Simulation summary

Calculations on Eu2BN2I (R-3m, no. 166) with DFT-r2SCAN yield a calculated density of 5.83 g/cm3, an energy relative to competing phases of -28 meV atom⁻¹ and an atomisation energy per atom of 5.03 eV atom⁻¹. When Eu2BN2I (monoclinic) is measured, the density is 5.57 g/cm³ (X-ray density from lattice parameters). Calculations on LiBS2O8 (Pc) with DFT-r2SCAN yield a calculated density of 2.28 g/cm3, an energy relative to competing phases of -22 meV atom⁻¹ and an atomisation energy per atom of 4.81 eV atom⁻¹. Calculations on Ce3TaO4Cl6 (P63/m, no. 176) with r2SCAN+rVV10 yield a calculated density of 5.22 g/cm3, an energy relative to competing phases of -2 meV atom⁻¹ and an atomisation energy per atom of 6.00 eV atom⁻¹. With DFT-r2SCAN, we obtain for NiAlS2 (Cmmm) a calculated density of 3.34 g/cm3, an energy relative to competing phases of 70 meV atom⁻¹ and an atomisation energy per atom of 4.38 eV atom⁻¹. With DFT-r2SCAN, we obtain for Co3Pd intermetallic (P63/mmc, no. 194) a calculated density of 9.89 g/cm3, an energy relative to competing phases of 24 meV atom⁻¹, an atomisation energy per atom of 4.56 eV atom⁻¹ and a total density of states (TDOS) at EF of 0.44 per eV per atom. With DFT-PBE, we obtain for Cs2Cr3Se4 (Fmm2) a calculated density of 4.42 g/cm3, an energy relative to competing phases of 66 meV atom⁻¹ and an atomisation energy per atom of 3.38 eV atom⁻¹. Calculations on Rb(HF)F·H2O (P21) with r2SCAN+rVV10 yield a calculated density of 2.93 g/cm3, an energy relative to competing phases of 29 meV atom⁻¹ and an atomisation energy per atom of 3.61 eV atom⁻¹. With r2SCAN+rVV10, we obtain for the potassium mercury antimonide KHgSb (P63/mmc, no. 194) a calculated density of 5.99 g/cm3, an energy relative to competing phases of -53 meV atom⁻¹, an atomisation energy per atom of 1.93 eV atom⁻¹ and a total density of states (TDOS) at EF of 0.03 per eV per atom. With DFT-r2SCAN, we obtain for AgAs2O6 (C2/m, no. 12) a calculated density of 5.91 g/cm3, an energy relative to competing phases of -25 meV atom⁻¹ and an atomisation energy per atom of 3.90 eV atom⁻¹. Calculations on La2PoI2 (P-3m1, no. 164) with r2SCAN+rVV10 yield a calculated density of 6.18 g/cm3, an energy relative to competing phases of 25 meV atom⁻¹, an atomisation energy per atom of 4.32 eV atom⁻¹ and a total density of states (TDOS) at EF of 0.57 per eV per atom. With r2SCAN+rVV10, we obtain for the strontium rhodium arsenide SrRh2As2 (I4/mmm, no. 139) a calculated density of 7.52 g/cm3, an energy relative to competing phases of -25 meV atom⁻¹, an atomisation energy per atom of 4.83 eV atom⁻¹ and a total density of states (TDOS) at EF of 0.60 per eV per atom. Calculations on arsenic (As) (R3, no. 146) with r2SCAN+rVV10 yield a calculated density of 5.55 g/cm3, an energy relative to competing phases of 109 meV atom⁻¹, an atomisation energy per atom of 2.95 eV atom⁻¹ and a total density of states (TDOS) at EF of 0.41 per eV per atom. In experiments on As (R-3m), the cohesive energy is 2.96 eV per atom (0 K). In experiments on As (gray arsenic (α), R-3m), the density is 5.73 g/cm³.